Computed values

| compound | functional | remark | energy of adsorption from the free atom (negative for stable adsorption) [eV] |
|---|---|---|---|
| rhodium adatom on platinum (100) | RPBE | the same calculation in r2SCAN+rVV10 missed its lab check on metal adatoms; functionals disagree on its spin | -4.391 |
| a single Ni adatom on Ru(0001) under 3% of biaxial compression | r2SCAN+rVV10 | this method missed its lab check on metal adatoms | -3.946 |